{"formula": "VH₂/β-Ga₂O₃(2̄01)", "xc": "r2SCAN", "interface energy [J/m²]": -0.88}
{"formula": "Sm/ZnO(101̄0)", "xc": "r2SCAN", "interface energy [J/m²]": -9.42}
{"formula": "NbNi3 on ZnO(10-10)", "xc": "r2SCAN", "interface energy [J/m²]": 0.97}
{"formula": "V₂H/ZnO(101̄0)", "xc": "r2SCAN", "interface energy [J/m²]": -0.07}
{"formula": "Ti₅Sn₃/AlN(0001)", "xc": "r2SCAN", "interface energy [J/m²]": 1.81}
{"formula": "Gd/GaAs(110)", "xc": "r2SCAN", "interface energy [J/m²]": -3.02}
{"formula": "WNi₄/Ge(111)", "xc": "r2SCAN", "interface energy [J/m²]": 0.39}
{"formula": "ScAs/AlN(0001)", "xc": "r2SCAN", "interface energy [J/m²]": 2.24}
{"formula": "Cd/GaN(0001̄)", "xc": "r2SCAN", "interface energy [J/m²]": 0.98}
{"formula": "LaNi₃/α-Ga₂O₃(0001)", "xc": "r2SCAN", "interface energy [J/m²]": -2.72}
{"formula": "V on β-Ga2O3(-201)", "xc": "r2SCAN", "interface energy [J/m²]": -2.41}
{"formula": "Ta3B4 on Si(111)", "xc": "r2SCAN", "interface energy [J/m²]": 1.59}
{"formula": "Rh/BAs(001)", "xc": "r2SCAN", "interface energy [J/m²]": -0.30}
{"formula": "CuSe₂/6H-SiC(0001̄)", "xc": "r2SCAN", "interface energy [J/m²]": 1.07}
{"formula": "Ru2Si on Si(001), with segregated Ca", "xc": "r2SCAN", "interface energy [J/m²]": -0.47}
{"formula": "ScSi/diamond(001)", "xc": "r2SCAN", "interface energy [J/m²]": 2.03}